DFT results

We ran LDA on Rb4HI3 in Pm-3m and found that its atomic volume is 42.5 Å³ per atom.

We ran TPSS on AuMoV2 in P4/mmm and found that its atomic volume is 14.9 Å³ per atom.

When η-Mn3N2 (+1.5% (001) biaxial strain) is calculated with HSE06, the atomic volume is 11.6 Å³ per atom.

When GaY5N6 in P2/m is calculated with MACE-MPA-0 (machine-learned potential), the atomic volume is 14.2 Å³ per atom.